A surface O atom (bonded to H, and to F of the adsorbate; accepting an H bond from O, donating an H bond to O; 1.0 Å above the adsorbate-free surface's top heavy atom) beside reacted F2 (split into F (on Si) and FHO (with OH from the slab, with no bond to the surface)) on α-cristobalite SiO$_2$(101) surface with 4.9 single silanol groups per nm² (surface concentration Γ = 0.61 nm⁻²) was studied in PBEsol ΔSCF on r2SCAN+rVV10 geometries (remark: its lab check passed, but had no case like this; other products may be lower; less sure, as electrons probably drifted into a level that the hole pulls down), where its O 1s core ionization energy (relative to the vacuum level of the surface with no adsorbate, calibrated using one experimental peak) equals 540.62 eV and its ΔBE(O 1s) vs. the substrate peak equals 2.68 eV.
Within r2SCAN ΔSCF on r2SCAN+rVV10 geometries, an O atom (bonded to Mo) of intact adsorbed MoO2Cl2 on fluorinated monoclinic HfO2(-111), with 18.3 F per nm² (coverage 0.76 per nm²) (remark: its lab check passed, but had no case like this; the surface is metastable, as it has a lower form; a bond of the surface opens) is found to have an O 1s core ionization energy (relative to the vacuum level of the surface with no adsorbate, calibrated using one experimental peak) of 538.56 eV, a ΔBE(O 1s) vs. the substrate peak of 0.72 eV, an O 1s initial-state shift vs. the substrate line of 0.89 eV and a final-state term of ΔE$_B$(O 1s) relative to the substrate peak of -0.17 eV.
A surface O atom (bonded to H and 2 Al, and to Ru of the adsorbate; donating 2 H bonds to O; 0.1 Å above the adsorbate-free surface's top heavy atom) beside the adsorbed product of the step Ru(dmbd)(CO)3 → Ru(dmbd)(CO)2* + CO (dmbd = 2,3-dimethylbutadiene) on hydroxylated α-Al$_2$O$_3$(0001) surface with 15.3 bridging OH groups per nm² (surface concentration Γ = 0.73 nm⁻²) was studied in HSE06 ΔSCF on r2SCAN+rVV10 geometries (remark: its lab check passed, but had no case like this; the product may have lower forms), where its O 1s core ionization energy (relative to the vacuum level of the surface with no adsorbate, calibrated using one experimental peak) equals 535.63 eV and its ΔBE(O 1s) vs. the substrate peak equals 1.47 eV.